- Ga$_2$TeSe$_4$ (I4/m): r²SCAN mean electron mass 0.26 electron masses
- Cu$_{21}$Ir$_2$Ag (P2/m): HSE12 volume 12.5 Å³ per atom